With DFT (PBEsol), we obtain for a (100) slab of Sr2MgZnBi4 [I-4m2, no. 119] (6.8 Å film) a vacuum work function of 3.9 eV.